Calculated properties

We ran rigid-ion Morse (force field) on α-PbO2-type GeO2 ((001) plane strained biaxially by -0.75%) and found that its ΔE vs. the undeformed cell is 1.550 meV atom⁻¹ and its average in-plane stress (σ_xx + σ_yy)/2 (tensile > 0) is -3.602 GPa.

When MgS2 in Pa-3 (+2% biaxial strain in the (001) plane, other dimensions held) is calculated with PBEsol, the ΔE vs. the undeformed cell is 6.868 meV atom⁻¹ and the average in-plane stress (σ_xx + σ_yy)/2 (tensile > 0) is 2.855 GPa.

We ran MACE-MPA-0 (machine-learned potential) on MgCd3Te4 in No. 156 (+2% uniaxial strain parallel to [1-100]) and found that its ΔE vs. the undeformed cell is 1.511 meV atom⁻¹ and its uniaxial normal stress (compression negative) is 0.689 GPa.

When AgAlO2 in No. 194 (+2.25% strain along the [1-100] axis, no transverse cell relaxation) is calculated with OFR2, the ΔE vs. the undeformed cell is 4.750 meV atom⁻¹ and the uniaxial normal stress (compression negative) is 6.258 GPa.